With PBEsol, we obtain for the (100) surface of Sr2ZrTiO6 [I4/m] (11.2 Å film) a specific surface energy of 1.11 J/m^2.